GGA-PBE gives monoclinic Fe<sub>3</sub>CoPt<sub>4</sub> (#12) (uniaxially strained by -0.5% along [001]) an average DOS within approximately ±0.2 eV of the Fermi level of 0.645 states/eV per atom, a spin polarization near the Fermi level of -40.16 %, a maximum atom-resolved spin moment of 3.020 μ_B, an E(ε) − E(0) of 0.315 meV/atom and a σ<sub>uniaxial</sub> (tensile > 0) of -1.331 GPa.
r²SCAN predicts that tetragonal ordered GeS<sub>0.5</sub>Te<sub>0.5</sub> (#129) (at 3 GPa) (remark: doubtful) has an average DOS within approximately ±0.2 eV of the Fermi level of 0.038 states/eV per atom.
GGA-PBEsol gives tetragonal Ag<sub>2</sub>Cd (#139) an average DOS within approximately ±0.2 eV of the Fermi level of 0.284 states/eV per atom.
GGA-PBE gives SrGeAs2 (P3m1) an average DOS within approximately ±0.2 eV of the Fermi level of 0.590 states/eV per atom and a mean Fermi velocity ⟨v<sub>F</sub>⟩ of 1.931 10⁵ m/s.
LDA predicts that tetragonal MnPtNi<sub>6</sub> (#123) (using the MnCoNi<sub>6</sub> cell parameters) has an average DOS within approximately ±0.2 eV of the Fermi level of 1.704 states/eV per atom, a spin polarization near the Fermi level of -0.19 % and a maximum atom-resolved spin moment of 2.365 μ_B.
PBEsol+D3(BJ) predicts that CuIn2GeO6 (P-6m2) (-1.5% biaxial strain in the (11-20) plane) has an average DOS within approximately ±0.2 eV of the Fermi level of 0.196 states/eV per atom.
rSCAN gives delafossite PtCoO<sub>2</sub> (remark: doubtful) an average DOS within approximately ±0.2 eV of the Fermi level of 0.135 states/eV per atom.
PW91 predicts that monoclinic GaInAsSb (#12) has an average DOS within approximately ±0.2 eV of the Fermi level of 0.384 states/eV per atom and a mean Fermi velocity ⟨v<sub>F</sub>⟩ of 10.14 10⁵ m/s.
GGA-PBEsol predicts that Ga4Sb3N (P-43m) (remark: doubtful) has an average DOS within approximately ±0.2 eV of the Fermi level of 0.449 states/eV per atom.
PW91 predicts that a sheet of TaWSe4 (+1% uniaxial strain in its plane, at right angles to a shortest lattice vector) has an average DOS within approximately ±0.2 eV of the Fermi level of 0.514 states/eV per atom.
GGA-PBEsol gives ZrMoN2 (P4/mmm) an average DOS within approximately ±0.2 eV of the Fermi level of 0.634 states/eV per atom and a mean Fermi velocity ⟨v<sub>F</sub>⟩ of 5.205 10⁵ m/s.
PBE+D3(BJ) predicts that GaAlNAs (R3m) (+1% uniaxial strain along [0001], other dimensions held) has an average DOS within approximately ±0.2 eV of the Fermi level of 0.160 states/eV per atom and a mean Fermi velocity ⟨v<sub>F</sub>⟩ of 4.906 10⁵ m/s.